NbTiP$_2$ (No. 164) by HSE => compression modulus 172 GPa